## InMg₈ (I4/mmm, no. 139)
SG4 results
density of states within about 0.4 eV of the Fermi level: 0.398 states/eV per atom

## Zn₃Zr₂(100) surface (P4/mbm, no. 127), 9.7 Å film
r2SCAN+D3(BJ)-ATM results
density of states within about 0.2 eV of the Fermi level: 0.603 states/eV per atom

## cubic Ge₂In₂O₇, point defect Ga_Ge, 1 in 8
AM05 results
remark: doubtful: the moment doesn't fit the electron count, so bands are partly filled on this k-mesh
net spin moment of the cell: 0.879 μB
largest spin moment on one atom: 0.056 μB

## Fe₂Mg(101̄0) surface (P6₃/mmc, no. 194), 12.4 Å film
r2SCAN+rVV10 results
density of states within about 0.2 eV of the Fermi level: 0.654 states/eV per atom
spin polarisation near the Fermi level: -52.83 %
largest spin moment on one atom: 3.031 μB

## Au₂BiIn₂Sn (Cm, no. 8)
r2SCAN results
density of states within about 0.4 eV of the Fermi level: 0.405 states/eV per atom
energy of mixing from AuInBi and AuInSn in the R-3m structure: 3.723 meV/atom

## CdPb₂S₆Sn₃ (P1̄, no. 2), point defect In_Cd, 1 in 4
LDA results
calculated gap between filled and empty levels: 0.000 eV

## AsBaMn₂P(100) surface (I4mm, no. 107), 7.6 Å film
HSE06 results
magnetic moment: 1.52 μB/atom

## Au₂Co₃Ta₂ (R3̄m, no. 166), point defect Coᵢ⁰, 28-atom cell
r2SCAN+rVV10 results
spin polarisation near the Fermi level: -14.54 %
net spin moment of the cell: 9.831 μB
largest spin moment on one atom: 1.617 μB

## CaCl₃Rb (R3c, no. 161), point defect Ca_Rb⁰, 40-atom cell, from the pure elements
r2SCAN+D3(BJ) results
formation energy: 1.90 eV

## NiSiP2 (P3m1), Sn substituting for Si, 11.1% Sn
r2SCAN+SOC results
density of states within about 0.4 eV of the Fermi level: 0.363 states/eV per atom

## NaLiBe2As2 (P-3m1)
PBEsol results
hole mass (harmonic mean over directions): 0.352 m_e
shear modulus (Hill average): 36.64 GPa
Young's modulus (Hill average): 87.65 GPa
elastic constant C11: 174.6 GPa
elastic constant C12: 40.81 GPa

## Pd₂Pt₅Zn (Pbam, no. 55)
PBEsol results
density of states within about 0.4 eV of the Fermi level: 1.092 states/eV per atom